When the reaction O-[C6H15Si]* + Hf(NMe2)4 → O-Hf(NMe2)3* + [C6H15Si]NMe2 (Hf(NMe2)4 = tetrakis(dimethylamido)hafnium) at a full inhibitor layer of butyl(dimethylamino)dimethylsilane (bound by SiMe2(nBu)(NMe2) + H* → SiC6H15* + C2H7N; 2.5 per nm²), less one molecule per cell, on amorphous HfO2 film surface with an areal OH density of 6.7/nm² (1.19 nm² supercell, gas pressure 10 Pa) is calculated with transition-state theory on rev-vdW-DF2//r2SCAN+rVV10 (remark: not checked against measurements; from a constrained structure, not a true saddle; one patch of a glass that a learned potential made; with estimated vibrations), the log10(k/s⁻¹) from the adsorbed state at 250 °C is -4.9.